First-principles data

| Compound | Space group | System | Theory | Mean nearest-neighbour distance [Å] | Mean V-site bond distance (CN = 4) [Å] |
|---|---|---|---|---|---|
| GeHfO8V2 | P-4m2, #115 | on the lattice of HfZr2GeO8 | GGA-PBEsol | 1.950 | 1.931 |